Simulation summary

r²SCAN predicts that Ba2Au4Ge3Sb in P-4m2 has a permittivity at 633 nm (ε1) of -1.7 and a permittivity at 633 nm (ε2) of 12.
r2SCAN+rVV10 gives C13H13ClCuN2O2 in P-1 a formation energy of -0.17 eV/atom.
r²SCAN predicts that Bi2Sn2O7 in Cc has a formation energy of -1.63 eV/atom.
r2SCAN + spin-orbit coupling gives CsCdRhBr6 in P312 a valence spin splitting of 0.00 meV and a conduction spin splitting of 12 meV.
r²SCAN predicts that MnZn3Ga in C2/c has a nearest neighbours (Zn–Zn) of 2.60 Å and a nearest neighbours (Mn–Ga) of 2.61 Å.
r²SCAN predicts that RaPtH6 in R-3m has a field gradient Vzz (Ra) of 8.33 ×10²¹ V/m², a field gradient's asymmetry (Ra) of 0.00, a field gradient Vzz (H) of 1.30 ×10²¹ V/m², a field gradient's asymmetry (H) of 0.13, a quadrupole coupling size (H) of 0.090 MHz and a highest NQR line (H) of 0.071 MHz.
r2SCAN+rVV10 shifted to the HSE06 gap gives (O2)Bi2F6 in Cmce a refractive index at 589 nm (along a) of 1.72, a refractive index at 589 nm (along b) of 1.67 and a refractive index at 589 nm (along c) of 1.77.
r²SCAN predicts that LaPd6Au6 in Immm has a mean interband ε2 from 800 to 2500 nm of 39.